Calculated properties

crystal, system, functional, remark, result
amorphous HfO2 with 6.7 OH per nm², "reaction O-H* + TiCl4 → O-TiCl3* + HCl, 1.19 nm² cell, gas at 10 Pa", transition-state theory on ωB97M-V//r2SCAN+rVV10, r2SCAN+rVV10 missed its lab check on sticking probabilities; includes a surface proton's move; one patch of a glass that a learned potential made; the adsorbed molecule has a nearly broken bond, "log10 of the net rate per site in s⁻¹ at 150 °C, ignoring competing reactions 2.6; log10 of the net rate per site in s⁻¹ at 250 °C, ignoring competing reactions 4.1; log10 of the net rate per site in s⁻¹ at 350 °C, ignoring competing reactions 4.2; log10 of the net rate per site in s⁻¹ at 450 °C, ignoring competing reactions 4.2"
a-SiO2 with an OH site density of 4.1 sites/nm², "reaction O-H* + Ru(EtCp)2 → O-Ru(EtCp)* + EtCpH (Ru(EtCp)2 = bis(ethylcyclopentadienyl)ruthenium) at a full inhibitor layer of bis(dimethylamino)dimethylsilane (bound by SiMe2(NMe2)2 + H* → SiC4H12N* + C2H7N; 2.1 per nm²), 1.45 nm² periodic slab, gas held at 10 Pa", transition-state theory on rev-vdW-DF2//r2SCAN+rVV10, not checked against measurements; one patch of a glass that a learned potential made; the slab has a lower form; with estimated vibrations, "log10 of the net rate per site in s⁻¹ at 150 °C, ignoring competing reactions -32.9; log10 of the net rate per site in s⁻¹ at 250 °C, ignoring competing reactions -27.3; log10 of the net rate per site in s⁻¹ at 350 °C, ignoring competing reactions -23.4"
pristine Ru(0001), "reaction [C5H6O2]H* + RuCpEt(CO)2 → [C5H6O2]Ru(C5H5)(CO)2* + C2H6 (RuCpEt(CO)2 = dicarbonyl(cyclopentadienyl)(ethyl)ruthenium) at a full inhibitor layer of acetylacetone (enol) (bound by Hacac → C5H7O2* + ½ H2; 2.5 per nm²), 1.57 nm² periodic slab, gas held at 10 Pa", transition-state theory on optB88-vdW//r2SCAN+rVV10, not checked against measurements; an upper limit; assumes that the by-product leaves freely; the final products' energy is unknown; with estimated vibrations, "log10 of the net rate per site in s⁻¹ at 150 °C, ignoring competing reactions -16.3; log10 of the net rate per site in s⁻¹ at 250 °C, ignoring competing reactions -13.8; log10 of the net rate per site in s⁻¹ at 350 °C, ignoring competing reactions -12.0"
"hydroxylated monoclinic ZrO2(-111), with 4.5 bridging OH per nm²", "reaction O-H* + Ru(EtCp)2 → O-Ru(EtCp)* + EtCpH (Ru(EtCp)2 = bis(ethylcyclopentadienyl)ruthenium) at a full inhibitor layer of trimethoxy(propyl)silane (bound by Si(nPr)(OMe)3 + H* → SiC5H13O2* + CH4O; 2.3 per nm²), less one molecule per cell,, 1.33 nm² cell, gas at 10 Pa", transition-state theory on rev-vdW-DF2//r2SCAN+rVV10, not checked against measurements; with estimated vibrations, "log10 of the net rate per site in s⁻¹ at 150 °C, ignoring competing reactions -26.2; log10 of the net rate per site in s⁻¹ at 250 °C, ignoring competing reactions -21.5; log10 of the net rate per site in s⁻¹ at 350 °C, ignoring competing reactions -18.4"
"TiN (100), bare", "reaction SiH2I2 → SiH2I* + I* at a full inhibitor layer of aniline (bound by aniline → C6H6N* + ½ H2; 4.5 per nm²), less one molecule per cell,, 1.78 nm² periodic slab, gas held at 10 Pa", transition-state theory on r2SCAN+rVV10, "not checked against measurements; an unconfirmed saddle; the product can fall back, so it assumes a further step that takes 1 s; with estimated vibrations", "log10 of the net rate per site in s⁻¹ at 250 °C, ignoring competing reactions -6.6; log10 of the net rate per site in s⁻¹ at 400 °C, ignoring competing reactions -8.0; log10 of the net rate per site in s⁻¹ at 550 °C, ignoring competing reactions -8.9"
pristine W(110), "reaction HfCl4 → HfCl3* + Cl* at a full inhibitor layer of 2,2,6,6-tetramethyl-3,5-heptanedione (enol) (bound by Hthd → C11H19O2* + ½ H2; 1.3 per nm²), 1.48 nm² periodic slab, gas held at 10 Pa", transition-state theory on rev-vdW-DF2//r2SCAN+rVV10, "not checked against measurements; from a constrained structure, not a true saddle; the top may be a constrained point on the way into the layer; with estimated vibrations", "log10 of the net rate per site in s⁻¹ at 150 °C, ignoring competing reactions -6.1; log10 of the net rate per site in s⁻¹ at 250 °C, ignoring competing reactions -5.1; log10 of the net rate per site in s⁻¹ at 350 °C, ignoring competing reactions -5.6"
"amorphous Si3N4 with 4.3 NH2 and 4.3 NH per nm², carrying the product of Ru(tmm)(CO)3 → Ru(tmm)(CO)2* + CO", "reaction Ru(tmm)(CO)2* + H2 → Ru(tmm)(CO)2(H2) (which leaves the surface), 1.16 nm² cell, gas at 10 Pa", transition-state theory on optB88-vdW//r2SCAN+rVV10, not checked against measurements; a higher saddle may lie on the way; its edge-sharing tetrahedra may be unusually reactive; one patch of a glass that a learned potential made; the slab has a lower form, "log10 of the net rate per site in s⁻¹ at 150 °C, ignoring competing reactions -5.6; log10 of the net rate per site in s⁻¹ at 250 °C, ignoring competing reactions -3.7; log10 of the net rate per site in s⁻¹ at 350 °C, ignoring competing reactions -2.3; log10 of the net rate per site in s⁻¹ at 450 °C, ignoring competing reactions -1.3"
a-Al2O3 with an OH site density of 7.2 sites/nm², "reaction Hf(OtBu)4 → Hf(OtBu)3* + OtBu* (Hf(OtBu)4 = tetrakis(tert-butoxo)hafnium), 2.22 nm² periodic slab, gas held at 10 Pa", transition-state theory on r2SCAN+rVV10, "this method missed its lab check on sticking probabilities; includes a surface proton's move; one patch of a glass that a learned potential made; other bonds change too; the product can fall back, so it assumes a further step that takes 1 s; the saddle may be that of another motion; the slab has a lower form; with estimated vibrations", "log10 of the net rate per site in s⁻¹ at 150 °C, ignoring competing reactions -0.4; log10 of the net rate per site in s⁻¹ at 250 °C, ignoring competing reactions -0.6; log10 of the net rate per site in s⁻¹ at 350 °C, ignoring competing reactions -3.6; log10 of the net rate per site in s⁻¹ at 450 °C, ignoring competing reactions -5.8"
pristine Cu(111), "reaction C6H6 → C6H5* + H* (by C-H scission), 0.88 nm² periodic slab, gas held at 10 Pa", transition-state theory on rev-vdW-DF2//r2SCAN+rVV10, this method missed its lab check on sticking probabilities; assumes that the H is carried off, "log10 of the net rate per site in s⁻¹ at 150 °C, ignoring competing reactions -10.2; log10 of the net rate per site in s⁻¹ at 250 °C, ignoring competing reactions -7.9; log10 of the net rate per site in s⁻¹ at 350 °C, ignoring competing reactions -6.3; log10 of the net rate per site in s⁻¹ at 450 °C, ignoring competing reactions -5.1"
bare Mo(110), "reaction [C4H9S]* + GaCl3 → Cl* + [C4H9S]GaCl2* at a full inhibitor layer of butanethiol (bound by BuSH → C4H9S* + ½ H2; 5.9 per nm²), less one molecule per cell,, 1.54 nm² cell, gas at 10 Pa", transition-state theory on r2SCAN+rVV10, "not checked against measurements; from a constrained structure, not a true saddle; other bonds change too; the top may be a constrained point on the way into the layer; with estimated vibrations", "log10 of the net rate per site in s⁻¹ at 150 °C, ignoring competing reactions -5.2; log10 of the net rate per site in s⁻¹ at 250 °C, ignoring competing reactions -4.2; log10 of the net rate per site in s⁻¹ at 350 °C, ignoring competing reactions -3.6"
a-TiO2 with an OH site density of 4.1 sites/nm², "reaction [C6H6N]* + MoCl5 → Cl* + [C6H6N]MoCl4 at a full inhibitor layer of aniline (bound by aniline + OH* → C6H6N* + H2O; 2.7 per nm²), less one molecule per cell,, 1.46 nm² periodic slab, gas held at 10 Pa", transition-state theory on HSE06-D3(BJ)//r2SCAN+rVV10, "not checked against measurements; from a constrained structure, not a true saddle; in the adsorbed product the ligand only bridges to the surface; one patch of a glass that a learned potential made; the products lie above the transition state; the separated products may be too high; with estimated vibrations", "log10 of the net rate per site in s⁻¹ at 250 °C, ignoring competing reactions 4.1; log10 of the net rate per site in s⁻¹ at 400 °C, ignoring competing reactions 4.1; log10 of the net rate per site in s⁻¹ at 550 °C, ignoring competing reactions 4.0"
"Si(100)-(2×1), with one H on each dimer atom", "reaction H2 → H* + H* (opening one of the surface's Si-Si bonds), 1.18 nm² cell, gas at 10 Pa", transition-state theory on ωB97M-V//r2SCAN+rVV10, r2SCAN+rVV10 missed its lab check on barriers, "log10 of the net rate per site in s⁻¹ at 150 °C, ignoring competing reactions -28.5; log10 of the net rate per site in s⁻¹ at 250 °C, ignoring competing reactions -22.5; log10 of the net rate per site in s⁻¹ at 350 °C, ignoring competing reactions -18.3; log10 of the net rate per site in s⁻¹ at 450 °C, ignoring competing reactions -15.3"
pristine Co(0001), "reaction MoO2Cl2 → MoO2Cl* + Cl* at a full inhibitor layer of acetic acid (bound by AcOH → C2H3O2* + ½ H2; 6.8 per nm²), 1.47 nm² periodic slab, gas held at 10 Pa", transition-state theory on r2SCAN+rVV10, "not checked against measurements; from a constrained structure, not a true saddle; the adsorbed precursor is ionized, so this holds only at about one per cell; the product can fall back, so it assumes a further step that takes 1 s; the top may be a constrained point on the way into the layer; with estimated vibrations", "log10 of the net rate per site in s⁻¹ at 250 °C, ignoring competing reactions -13.8; log10 of the net rate per site in s⁻¹ at 400 °C, ignoring competing reactions -13.7; log10 of the net rate per site in s⁻¹ at 550 °C, ignoring competing reactions -13.6"
"AlN(0001) with 0.75 ML NH2 and 0.25 ML NH3 on the surface Al atoms, after the reaction N-H* + MoO2Cl2 → N-MoO2Cl* + HCl", "reaction MoO2Cl* + H2 → MoHO2* + HCl, 1.00 nm² periodic slab, gas held at 10 Pa", transition-state theory on optB88-vdW//r2SCAN+rVV10, not checked against measurements; the adsorbed by-product has given its proton to another atom; the polar slab has an unscreened field; the precursor's own reaction is doubtful; the reference surface relaxed to a lower form, "log10 of the net rate per site in s⁻¹ at 150 °C, ignoring competing reactions -16.9; log10 of the net rate per site in s⁻¹ at 250 °C, ignoring competing reactions -13.3; log10 of the net rate per site in s⁻¹ at 350 °C, ignoring competing reactions -10.9; log10 of the net rate per site in s⁻¹ at 450 °C, ignoring competing reactions -9.1"